rhombohedral BaClNSr (R3m) / PET-OMAD-S (machine-learned potential) / cell volume per atom: 24.5 A^3/atom